DFT results

Calculations on CsRb5ZnFeO5 (Cm) with r2SCAN+U yield a shortest Fe–O bond length of 1.87 angstrom, a shortest Zn–O bond length of 1.87 angstrom, a shortest Rb–O bond length of 2.70 angstrom and a shortest Cs–O bond length of 3.05 angstrom.

With DFT-r2SCAN, we obtain for Sr2Zn4InGa3 (P-4m2) a shortest Zn–Ga bond length of 2.51 angstrom, a shortest Zn–In bond length of 2.70 angstrom and a shortest Sr–Ga bond length of 3.34 angstrom.

With DFT-r2SCAN, we obtain for CsH3P2O7·H2O (P-1) a shortest H–O bond length of 0.97 angstrom, a shortest P–O bond length of 1.49 angstrom and a shortest Cs–O bond length of 3.12 angstrom.

Calculations on PdAuF6 (P2_1/c) with DFT-r2SCAN yield a shortest Pd–F bond length of 1.91 angstrom and a shortest Au–F bond length of 2.09 angstrom.

With r2SCAN+rVV10, we obtain for Ra4PBr4 (C2/m) a shortest Ra–P bond length of 3.24 angstrom and a shortest Ra–Br bond length of 3.37 angstrom.

With r2SCAN+rVV10, we obtain for TaNb5Te12 (C2/m) a shortest Ta–Te bond length of 2.79 angstrom and a shortest Nb–Te bond length of 2.80 angstrom.

Calculations on FePd7 (Fm-3m) with DFT-r2SCAN yield a shortest Fe–Pd bond length of 2.75 angstrom and a shortest Pd–Pd bond length of 2.75 angstrom.

Calculations on Cs3NaPb2F9 (P-3m1) with DFT-r2SCAN yield a shortest Pb–F bond length of 2.27 angstrom, a shortest Na–F bond length of 2.32 angstrom and a shortest Cs–F bond length of 3.18 angstrom.

With r2SCAN+rVV10, we obtain for LiTlTiTe3 (P2_1/m) a shortest Li–Te bond length of 2.68 angstrom, a shortest Ti–Te bond length of 2.72 angstrom and a shortest Tl–Te bond length of 3.39 angstrom.

With r2SCAN+U+rVV10, we obtain for NiS2O6 (R3) a shortest S–O bond length of 1.46 angstrom and a shortest Ni–O bond length of 2.11 angstrom.

Calculations on Ca2MgUS6 (P21/c) with DFT-r2SCAN yield a shortest U–S bond length of 2.54 angstrom, a shortest Mg–S bond length of 2.59 angstrom and a shortest Ca–S bond length of 2.83 angstrom.

Calculations on Y2Pd3Sn5 (Cmc2_1) with DFT-r2SCAN yield a shortest Pd–Sn bond length of 2.65 angstrom, a shortest Y–Pd bond length of 2.88 angstrom and a shortest Y–Sn bond length of 3.17 angstrom.

Calculations on Tl2PdI2Br4 (C2/m) with r2SCAN+rVV10 yield a shortest Pd–Br bond length of 2.49 angstrom, a shortest Pd–I bond length of 2.70 angstrom and a shortest Tl–Br bond length of 3.40 angstrom.

Calculations on Nb2VMo5 (I4/mmm) with DFT-r2SCAN yield a shortest Mo–Mo bond length of 2.74 angstrom, a shortest Nb–Mo bond length of 2.74 angstrom and a shortest V–Mo bond length of 2.74 angstrom.

With r2SCAN+rVV10, we obtain for C10H8AgCuN5O8 (P-1) a shortest Cu–N bond length of 1.95 angstrom and a shortest Ag–N bond length of 2.21 angstrom.

With r2SCAN+rVV10, we obtain for La5C2I9 (P-1) a shortest C–C bond length of 1.47 angstrom, a shortest La–C bond length of 2.34 angstrom and a shortest La–I bond length of 3.19 angstrom.

Calculations on Ta3Ru4Cu (Pmmm) with DFT-r2SCAN yield a shortest Ta–Ru bond length of 2.55 angstrom and a shortest Ru–Cu bond length of 2.69 angstrom.

With r2SCAN+rVV10, we obtain for C18H17BrO4 (P-1) a shortest C–H bond length of 1.08 angstrom, a shortest C–O bond length of 1.24 angstrom, a shortest C–C bond length of 1.36 angstrom and a shortest C–Br bond length of 1.90 angstrom.

Calculations on NiTiVS4 (Imma) with DFT-r2SCAN yield a shortest Ni–S bond length of 2.19 angstrom, a shortest V–S bond length of 2.41 angstrom and a shortest Ti–S bond length of 2.44 angstrom.

Calculations on YSc2MgPt2 (P-3m1) with DFT-r2SCAN yield a shortest Sc–Pt bond length of 2.73 angstrom, a shortest Sc–Mg bond length of 2.95 angstrom and a shortest Y–Pt bond length of 3.16 angstrom.

With r2SCAN+U, we obtain for Ni3OF5 (P2/m) a shortest Ni–O bond length of 1.90 angstrom and a shortest Ni–F bond length of 1.99 angstrom.

With r2SCAN+U+rVV10, we obtain for Na2CaMnBr6 (R3) a shortest Mn–Br bond length of 2.68 angstrom, a shortest Ca–Br bond length of 2.85 angstrom and a shortest Na–Br bond length of 2.85 angstrom.

With DFT-r2SCAN, we obtain for LaIrF7 (P21/c) a shortest Ir–F bond length of 1.92 angstrom and a shortest La–F bond length of 2.31 angstrom.

Calculations on Y6RhPd2 (P21/c) with DFT-r2SCAN yield a shortest Y–Rh bond length of 2.69 angstrom and a shortest Y–Pd bond length of 2.86 angstrom.

Calculations on W2Mo (Fmmm) with DFT-r2SCAN yield a shortest W–Mo bond length of 2.74 angstrom.

With DFT-r2SCAN, we obtain for Y4Zn3Ga (R-3m) a shortest Y–Zn bond length of 3.03 angstrom and a shortest Y–Ga bond length of 3.09 angstrom.

Calculations on FeRu4Ir4 (I4/mmm) with DFT-r2SCAN yield a shortest Ru–Ru bond length of 2.61 angstrom, a shortest Ir–Ir bond length of 2.67 angstrom and a shortest Fe–Ir bond length of 2.69 angstrom.

With DFT-r2SCAN, we obtain for TiPdZnAl (F-43m) a shortest Pd–Al bond length of 2.68 angstrom, a shortest Ti–Pd bond length of 2.68 angstrom and a shortest Ti–Zn bond length of 2.68 angstrom.

Calculations on Ba2Ga3Si2 (C2/m) with DFT-r2SCAN yield a shortest Si–Si bond length of 2.39 angstrom, a shortest Ga–Si bond length of 2.55 angstrom and a shortest Ba–Si bond length of 3.35 angstrom.

Calculations on Y2NiRh (P21/m) with DFT-r2SCAN yield a shortest Ni–Rh bond length of 2.58 angstrom and a shortest Y–Ni bond length of 2.87 angstrom.

With r2SCAN+rVV10, we obtain for KHgAuS2 (P2/c) a shortest Au–S bond length of 2.31 angstrom, a shortest Hg–S bond length of 2.63 angstrom and a shortest K–S bond length of 3.18 angstrom.

Calculations on Sr2PdZn3Ga4 (P-4m2) with DFT-r2SCAN yield a shortest Pd–Ga bond length of 2.54 angstrom, a shortest Zn–Ga bond length of 2.54 angstrom and a shortest Sr–Zn bond length of 3.33 angstrom.